[DFT (PBEsol)] Al4As3P (space group P-43m): bulk modulus B = 76 GPa
[EAM (force field)] Ti2CuAl (space group Pmmm) (remark: doubtful: it relaxed to a cell whose proportions differ from the given one's by over 8%): bulk modulus B = 102 GPa
[rigid-ion Morse (force field)] MgCaGe4O10 (space group P1): bulk modulus B = 140 GPa
[rev-vdW-DF2] GeSb2Se4 (space group R3m): bulk modulus B = 38 GPa
[PET-OMat-S (machine-learned potential)] NiCoGeSi (space group Pmc2_1): bulk modulus B = 161 GPa
[PBE+D4] Al6As3Sb2P (space group Cm): bulk modulus B = 68 GPa
[DFT (PBEsol)] GaB3Sb3P (space group R3m): bulk modulus B = 96 GPa
[DFT (r2SCAN)] GeTiO4 (space group Pmmm): bulk modulus B = 239 GPa
[MACE-MPA-0 (machine-learned potential)] ZrTiSe3S (space group Amm2): bulk modulus B = 60 GPa
[DFT (PBEsol)] GeSi3 (space group Cm): bulk modulus B = 88 GPa
[DFT (r2SCAN)] RbCs3H4 (space group Pm-3m): bulk modulus B = 10 GPa
[PET-MAD-S 1.6+D3(BJ) (machine-learned potential)] Mo4S5TeSe2 (space group Pm): bulk modulus B = 46 GPa
[PBE+D3(BJ)] IrAsI (space group P3m1): bulk modulus B = 64 GPa
[PET-OMat-S (machine-learned potential)] In2PAs (space group R-3m): bulk modulus B = 60 GPa
[SevenNet-0+D3(BJ) (machine-learned potential)] Sn3N4 (space group P31c): bulk modulus B = 96 GPa [measured: Sn3N4 (γ, spinel, Fd-3m): bulk modulus 149 GPa (equation of state)]
[DFT (PBE)] Rh4MgCaO8 (space group F-43m): bulk modulus B = 161 GPa
[PBE+D3] CdCaCl4 (space group C2/m): bulk modulus B = 21 GPa
[PET-OMat-S (machine-learned potential)] Co4MoV3Si4 (space group P-43m): bulk modulus B = 195 GPa
[MACE-MPA-0 (machine-learned potential)] NiCoBeGe (space group F-43m): bulk modulus B = 199 GPa
[PBE+D3(BJ)] MoWSe3S (space group P3m1): bulk modulus B = 59 GPa
[PET-MAD-S 1.6 (machine-learned potential)] SrHfSbBi (space group R3m): bulk modulus B = 52 GPa
[PET-OMAD-S (machine-learned potential)] NbTaN2 (space group P-6): bulk modulus B = 279 GPa
[MACE-MPA-0 (machine-learned potential)] GaB3SbP3 (space group R3m): bulk modulus B = 109 GPa
[DFT (PBEsol)] Hg5S2Se2Te (space group Imm2): bulk modulus B = 52 GPa